{"compound": "rock-salt NbC", "system": "biaxially strained by +1.6% in the (001) plane", "method": "LDA", "DOS within ~0.2 eV of EF [states/eV per atom]": 0.365, "average electron speed at the Fermi level [10⁵ m/s]": 8.102, "ΔE vs. the undeformed cell [meV per atom]": 12.49, "mean biaxial stress (tension positive) [GPa]": 12.27}
{"compound": "ScTi6W", "space_group": "P-6m2", "method": "PBEsol", "DOS within ~0.2 eV of EF [states/eV per atom]": 1.304}
{"compound": "Co2Pd", "space_group": "Cmcm", "system": "no spin", "method": "PBE", "DOS within ~0.2 eV of EF [states/eV per atom]": 3.003, "total energy with respect to the ferromagnetically initialised solution [meV per Co atom]": 363.7}
{"compound": "Pt2SeTe", "system": "isolated sheet, keeping the Pt2STe lattice", "method": "PBEsol", "DOS within ~0.2 eV of EF [states/eV per atom]": 0.577}
{"compound": "B2 LiAg", "method": "TPSS", "DOS within ~0.2 eV of EF [states/eV per atom]": 0.297, "average electron speed at the Fermi level [10⁵ m/s]": 10.13}
{"compound": "trigonal CSi2", "space_group": "P-3m1", "system": "uniaxial [11-20] strain of +1.5%", "method": "GFN1-xTB (tight binding)", "DOS within ~0.2 eV of EF [states/eV per atom]": 0.146, "ΔE vs. the undeformed cell [meV per atom]": 1.622, "uniaxial stress (tension positive) [GPa]": 2.614}
{"compound": "rhombohedral PtAuIn2Ge2", "space_group": "R-3m", "system": "keeping the PtAuHg2Ge2 lattice", "method": "PBE", "DOS within ~0.2 eV of EF [states/eV per atom]": 0.390}
{"compound": "orthorhombic Si3C2", "space_group": "Imm2", "method": "LDA", "DOS within ~0.2 eV of EF [states/eV per atom]": 0.137}